Calculated properties

Q: What does LDA give for In$_4$Te$_3$ (space group R$\bar{3}$m)?
A: The DOS within ~0.2 eV of E$_F$ is 0.475 states/eV per atom.

Q: What does PBE give for fcc Co(1 1 0) surface (15.0 Å film)?
A: The electronic density of states at the Fermi level N(E$_F$) is 1.157 states/eV per atom, the spin polarisation near the Fermi level is -74.71 % and the maximum atom-resolved spin moment is 1.891 Bohr magnetons.

Q: What does PBEsol give for the (010) surface of In2SnSiO7 (space group Cm) (4.4 Å film)?
A: The electron affinity (EA) is 4.55 eV.

Q: What does PBE give for ZrTiN$_2$(10$\bar{1}$0) surface (space group R$\bar{3}$m) (3.6 Å film)?
A: The E$_{vac}$ − E$_F$ is 3.70 eV.

Task: estimate the r2SCAN+D3(BJ)-ATM result for CaCdBr$_4$ (space group P2/m).
Answer: V/N 30.8 A^3/atom

Q: What does AM05 give for NbReSi(10$\bar{1}$0) surface (space group P$\bar{6}$2m) (6.0 Å film)?
A: The E$_{vac}$ − E$_F$ is 4.19 eV.

Q: What does r2SCAN+D3(BJ) give for Ca$_2$PI(11$\bar{2}$0) surface (space group R$\bar{3}$m) (17.2 Å film) (remark: doubtful: it includes the strain energy of another functional's geometry)?
A: The surface formation energy is 0.90 J/m2.

Task: estimate the MACE-MPA-0 (machine-learned potential) result for Cs$_2$AgCuO$_2$(0 1 0) surface (space group C2/m) (8.9 Å film).
Answer: surface formation energy 0.20 J/m2

Q: What does PET-MAD-S 1.6+D3(BJ) (machine-learned potential) give for a neutral Se vacancy (site 5 of 6) in InSb3Se6 (space group Cm) (30-atom cell, from the pure elements)?
A: The defect formation enthalpy ΔH$_f$ is 1.82 eV.

Task: estimate the PET-MAD-S 1.6 (machine-learned potential) result for PdNiSi$_2$(0 1 0) surface (space group Pmc2$_1$) (17.5 Å film).
Answer: surface formation energy 1.86 J/m2

Task: estimate the LDA result for a (100) thin film of NbMo$_5$ (about 8 Å thick ({111} on the underlying cubic axes), with Re for the outermost Mo).
Answer: E$_{vac}$ − E$_F$ 4.72 eV

Task: estimate the PET-MAD-S 1.6+D3(BJ) (machine-learned potential) result for As-site Si (next to 4 Al) in GaAl$_2$PAs$_2$ (space group P3m1) (1 in 8).
Answer: energy of substitution 2.18 eV